First-principles data

When the (010) facet of monoclinic CuSi4Ti4 (C2/m) (5.4 Å film) is calculated with hybrid DFT (HSE06), the WF is 4.0 eV.